Computed values

[WC] ordered Ba0.5Sr0.5Sn2 [P2/m]: formation energy = -0.65 eV per atom